Simulation summary

- Ca₃SiO(100) [Pnma] grown on tin dioxide (110) [P4₂/mnm]: r2SCAN+rVV10 work of separation W_sep 2.03 J/m^2, shortest interatomic distance across the interface 2.25 Å, interface dipole potential step ΔV -3.54 eV
- silicon nitride (101̄0) [P31c] grown on Ba₃P₁₄(010) [P2₁/c], lattice match 2: r2SCAN+rVV10 work of separation W_sep 1.19 J/m^2, shortest interatomic distance across the interface 1.72 Å, interface dipole potential step ΔV 0.147 eV
- SrN₆(011) [Fddd] grown on CaZn₂As₂(101̄1) [P3̄m1]: r2SCAN+rVV10 work of separation W_sep 0.376 J/m^2, shortest interatomic distance across the interface 2.24 Å, interface dipole potential step ΔV -0.317 eV
- aluminum(111) [Fm3̄m] grown on Ti₃AlN(111) [Pm3̄m]: r2SCAN+rVV10 work of separation W_sep 3.37 J/m^2, shortest interatomic distance across the interface 2.61 Å, contact potential difference -0.532 eV
- Pd₃Sn(100) [Pm3̄m] grown on copper(100) [Fm3̄m]: r2SCAN+rVV10 work of separation W_sep 3.64 J/m^2, shortest interatomic distance across the interface 2.49 Å, contact potential difference 0.420 eV
- cobalt(111) [Fm3̄m] grown on diyttrium carbide (0001) [R3̄m]: r2SCAN+rVV10 work of separation W_sep 3.67 J/m^2, shortest interatomic distance across the interface 2.71 Å, contact potential difference 1.31 eV
- iridium oxide (110) [P4₂/mnm] grown on SmSF(001) [P4/nmm]: r2SCAN+rVV10 (remark: this method failed a lab check: work of separation) work of separation W_sep 1.24 J/m^2
- gold(110) [Fm3̄m] grown on Sc₄C₃(110) [I4̄3d]: r2SCAN+rVV10 (remark: this method failed a lab check: work of separation) work of separation W_sep 3.24 J/m^2
- ruthenium monosilicide (110) [P2₁3] grown on beryllium sulfide (110) [F4̄3m]: r2SCAN+rVV10 work of separation W_sep 1.64 J/m^2, shortest interatomic distance across the interface 2.19 Å, interface dipole potential step ΔV 0.543 eV
- vanadium monoboride (010) [Cmcm] grown on AuSn₄(010) [Ccce]: r2SCAN+rVV10 work of separation W_sep 3.47 J/m^2, shortest interatomic distance across the interface 2.72 Å, contact potential difference -0.111 eV
- antimony trisulfide (100) [Pnma] grown on cesium oxide (0001) [R3̄m]: r2SCAN+rVV10 work of separation W_sep 0.331 J/m^2, shortest interatomic distance across the interface 3.52 Å, interface dipole potential step ΔV 2.22 eV
- tantalum(110) [Im3̄m] grown on barium disilicate (100) [Pnma], lattice match 2: r2SCAN+rVV10 (remark: this method failed a lab check: work of separation) work of separation W_sep 0.459 J/m^2
- I-43m Ca4Al6O13(100) on Cmce Ba5Sb4(100): r2SCAN+rVV10 work of separation W_sep 0.980 J/m^2, shortest interatomic distance across the interface 2.51 Å, interface dipole potential step ΔV -1.10 eV
- platinum(100) [Fm3̄m] grown on palladium(100) [Fm3̄m], lattice match 3: r2SCAN+rVV10 work of separation W_sep 4.62 J/m^2, shortest interatomic distance across the interface 2.75 Å, contact potential difference 0.674 eV
- cesium lead fluoride (100) [Pm3̄m] grown on 4H silicon carbide (101̄0): r2SCAN+rVV10 work of separation W_sep 1.73 J/m^2, shortest interatomic distance across the interface 1.63 Å, interface dipole potential step ΔV -0.522 eV
- Cu₂SiSe₃(010) [Cc] grown on rubidium oxide (110) [Fm3̄m]: r2SCAN+rVV10 work of separation W_sep 1.19 J/m^2, shortest interatomic distance across the interface 1.58 Å, interface dipole potential step ΔV 2.41 eV